Calculated properties

With GAM, we obtain for Ca₂GaTe₄ in P2₁/m a density of states within about 0.4 eV of the Fermi level of 0.104 states/eV per atom.

Calculations on Pt2NiPdSe8 in P-1 with r2SCAN meta-GGA yield a density of states within about 0.4 eV of the Fermi level of 0.337 states/eV per atom.

With DFT-LDA, we obtain for Zr2Pt2Te3Se5 in Pm (+0.8% uniaxial strain along [010]) a density of states within about 0.4 eV of the Fermi level of 0.228 states/eV per atom.

With HSE06+D3(BJ), we obtain for TaW3S5Te3 in P3m1 (-2.25% biaxial strain in the (0001) plane, other dimensions held) a density of states within about 0.4 eV of the Fermi level of 0.170 states/eV per atom.

Calculations on CaBi₃Fe₃TiO₁₂ in R3 with DFT (PBEsol) yield a density of states within about 0.4 eV of the Fermi level of 0.323 states/eV per atom, a spin polarisation near the Fermi level of -92.61 % and a largest spin moment on one atom of 3.631 μB.

With v2-sregTM, we obtain for MnPd4CuGa2 in P4/mmm a density of states within about 0.4 eV of the Fermi level of 0.391 states/eV per atom and a largest spin moment on one atom of 3.813 μB.

With DFT-LDA, we obtain for VSnO4 in I41md (spins up-up-down-down) a density of states within about 0.4 eV of the Fermi level of 0.430 states/eV per atom, a largest spin moment on one atom of 0.796 μB and an energy relative to the parallel start of 49.34 meV per V atom.

Calculations on MgZrPd₂ in P4/mmm with DFT (PBEsol) yield a density of states within about 0.4 eV of the Fermi level of 0.762 states/eV per atom.

Calculations on Hf₃Co₂Ni₂Si₅ in Pmm2 (at 12 GPa) with vdW-DF3-opt1 yield a density of states within about 0.4 eV of the Fermi level of 0.574 states/eV per atom.

With r²SCAN+rVV10, we obtain for Ga2B4N5As in P3m1 (on the lattice of Ga2B4N5P) a density of states within about 0.4 eV of the Fermi level of 0.217 states/eV per atom.

Calculations on Ta₄ReTe₁₀ in Cm ((001) in-plane biaxial strain of +2%, no out-of-plane cell relaxation) with r2SCAN meta-GGA yield a density of states within about 0.4 eV of the Fermi level of 0.478 states/eV per atom.

Calculations on FeZn₆ in Fm3̄m (FM state) with r2SCAN meta-GGA yield a density of states within about 0.4 eV of the Fermi level of 0.332 states/eV per atom and a largest spin moment on one atom of 2.107 μB.

Calculations on Mo₁₀B₄AsP in I422 with SCAN+rVV10 yield a density of states within about 0.4 eV of the Fermi level of 0.622 states/eV per atom.

With DFT (PBEsol), we obtain for Pt₅Si₃ in Pbam a density of states within about 0.4 eV of the Fermi level of 0.299 states/eV per atom.

Calculations on TiTa₂WS₈ in P2/m with r²SCAN+D3(BJ)-ATM yield a density of states within about 0.4 eV of the Fermi level of 0.454 states/eV per atom.

Calculations on TaW₃SSe₇ in P3m1 with GFN1-xTB (tight binding) yield a density of states within about 0.4 eV of the Fermi level of 0.332 states/eV per atom.

Calculations on Sr₂Au₁₀AlGa in P4̄m2 with LDA+SOC yield a density of states within about 0.4 eV of the Fermi level of 0.357 states/eV per atom.

With AM05+SOC, we obtain for UOsB₄ in Cmmm (remark: doubtful: the average over energy may be far from the value at the Fermi level itself, and can even change the other way) a density of states within about 0.4 eV of the Fermi level of 0.763 states/eV per atom.

Calculations on LiNbIrAl in P4̄2m (+1.6% biaxial strain parallel to (100)) with DFT-LDA yield a density of states within about 0.4 eV of the Fermi level of 0.278 states/eV per atom.

With HSE12s+SOC, we obtain for La₆GeTe₃S₂ in C2/m (uniaxially strained by +2.4% along [010]) a density of states within about 0.4 eV of the Fermi level of 0.390 states/eV per atom.

With r2SCAN meta-GGA, we obtain for HfZrTi₂Ni₄Si₄ in Cm a density of states within about 0.4 eV of the Fermi level of 0.594 states/eV per atom.

Calculations on WSi₂ in Pnma with MS0 yield a density of states within about 0.4 eV of the Fermi level of 0.095 states/eV per atom.

With DFT (PBEsol), we obtain for Ti3Re8Al in P3m1 (+1.5% biaxial strain in the (0001) plane) (remark: doubtful: the average over energy may be far from the value at the Fermi level itself, and can even change the other way) a density of states within about 0.4 eV of the Fermi level of 0.831 states/eV per atom.

With HSE06 hybrid DFT, we obtain for Ag₂As₂S₇ in C2/m (in the Ag₂P₂S₇ lattice) a density of states within about 0.4 eV of the Fermi level of 0.317 states/eV per atom.